Formula  Space group  Theory  Remark  Bulk modulus [GPa]
LaCoZn3  Pm-3m, #221  SevenNet-l3i5 (machine-learned potential)  -  82
Mg2LuBiO6  R3  PBEsol  -  135
Cd3HgS2Te2  Pmm2, #25  PBEsol  -  50
zinc indium selenide  P-42m, #111  PET-OMat-S (machine-learned potential)  -  34
Ni2Cu3  Immm  EAM (force field)  -  131
Cu3Mo13  Amm2, #38  MACE-MPA-0 (machine-learned potential)  -  226
Mn4Pt5  I4/mmm, #139  PET-OMat-S (machine-learned potential)  not the ground state  144
Zr3GeP  Cmcm, #63  r²SCAN  -  125
Nb6NiAu  Pm-3  r²SCAN  -  191
silicon phosphide  R-3m, #166  rev-vdW-DF2  -  43
barium manganite  P-3m1, #164  SevenNet-0 (machine-learned potential)  not the ground state  104
In5P2AsSb2  I-4m2, #119  r²SCAN  -  54